Simulation summary

When Pd<sub>5</sub>HgSe in P4/mmm (r2SCAN structure) is calculated with HSE06 hybrid DFT, the mean Fermi velocity is 5.84 ×10⁵ m/s.

When rock-salt TaC in Fm-3m (r2SCAN structure) is calculated with DFT (PBEsol), the mean Fermi velocity is 9.64 ×10⁵ m/s.

We ran DFT (PBEsol) on SrAu<sub>2</sub>In<sub>2</sub> in Pnma (r2SCAN structure, axes b < a < c) and found that its mean Fermi velocity is 6.01 ×10⁵ m/s.

When ThSi2-type BaGe<sub>2</sub> (r2SCAN structure) is calculated with r2SCAN meta-GGA, the mean Fermi velocity is 4.93 ×10⁵ m/s.

When 9R Li (r2SCAN structure) is calculated with r2SCAN meta-GGA, the mean Fermi velocity is 9.13 ×10⁵ m/s.

When delta-ZrH2 in Fm-3m (r2SCAN structure) is calculated with r2SCAN with spin–orbit coupling (remark: the lattice has imaginary phonons at 295 K in one or more functionals), the mean Fermi velocity is 2.83 ×10⁵ m/s.

We ran LAK on cubic Pt<sub>3</sub>Al (r2SCAN structure) (remark: the lattice has imaginary phonons at 295 K in one or more functionals) and found that its mean Fermi velocity is 4.46 ×10⁵ m/s.

When Y<sub>2</sub>Al in Pnma (r2SCAN structure, axes b < a < c) is calculated with LAK, the mean Fermi velocity is 2.89 ×10⁵ m/s.